{"formula": "delta-tantalum nitride", "sg": "Fm-3m, cubic", "case": "isolated As solute atom", "xc": "DFT (r2SCAN)", "change in supercell volume on replacing one nitrogen atom with arsenic [Å3]": 14.2}